Calculated properties

Crystal & Space group & Case & Method & Theoretical band gap [eV] \\
\hline
Ni3FeAl4 & P4/mmm & - & HSE06 & 0.00 \\
TaS2 & R-3m & -0.8% uniaxial strain along [1-100] & LDA & 0.00 \\